Simulation summary

We ran DFT-PBEsol on Ca6AsNSb2 in Fm-3m (remark: doubtful: the cell and its end members may not have kept one structure) and found that its energy relative to the composition-weighted average of Ca3NSb and Ca3AsSb in their Pm-3m forms is -11.35 meV/atom.